RPBE//r²SCAN+rVV10 gives the etch step H2O2(g) → H2O (near the surface, with no covalent bond to it) + O (on the site's own Si and its neighbour Si), with the surface's Si-Si parted (the first reaction of H2O2 near the Si-H end group's bond of (*Si)2(*SiH)SiH) on Si(100)-(2×1):H with one H on each dimer atom (cell area 1.18 nm²) (remark: not checked against measurements) an adsorption energy of the unreacted molecule (negative = exothermic) of 0.15 eV and a product energy with respect to the separated reactants of -4.52 eV.
ωB97M-V/SMD//B3LYP-D4 predicts that the aqueous cleavage of the Si-N bond of Si(NHSiH3)(NH2)2-NH2 (a cluster model of silicon nitride) by water (helped by H3PO4) (3 further explicit waters, etchant at 1 mol/L, associative path) (remark: this method missed its lab check; in ωB97M-V/SMD it lies below a neighboring minimum, so is no barrier from that side) has a Gibbs free energy of TS2 (2 H transfers) relative to the separated reactants at 25 °C of -20.0 kJ/mol.